First-principles data

* TlBr2I (P6_3/mmc): AM05 (remark: doubtful) directionally averaged hole effective mass (harmonic mean) 2.231 m₀